r²SCAN run on Mo3Si (Pm-3n), P interstitial (P_i), lowest-energy site, P coordinated by 1 Si and 3 Mo, host Si pushed off lattice sites finished: QTAIM atomic charge q(P) = -1.41 e, QTAIM atomic basin volume of P = 14.7 Å³